First-principles data

Within r2SCAN+rVV10, polar orthorhombic (Pca21) Hf0.5Zr0.5O2 with Yb on 12.5% of the cation sites and compensating vacancies on 3.12% of the O sites (stress-free, one quasi-random Hf14Zr14Yb4O62 cell) is found to have a one third of the trace of the static dielectric tensor at fixed strain of 24.1, an ε11^S (static, a = long axis) of 20.2, an ε22(0), electronic plus ionic, at fixed strain of 23.9 and an εc at fixed strain (static, polar axis) of 28.2.
Y,Ta-codoped polar orthorhombic HfO2 (Pca2₁) with 6.25% Y and 6.25% Ta on the cation sites ((001) thin film under +2% biaxial strain, one quasirandom Hf28Y2Ta2O64 supercell) was studied in DFT (LDA) (remark: not checked against measurements), where its one third of the trace of the static dielectric tensor at fixed strain equals 23.9, its out-of-plane static dielectric constant at fixed strain equals 23.1, its mean high-frequency relative permittivity equals 5.18, its ε11^S (static, a = long axis) equals 21.0, its ε22(0), electronic plus ionic, at fixed strain equals 27.6 and its εc at fixed strain (static, polar axis) equals 23.1.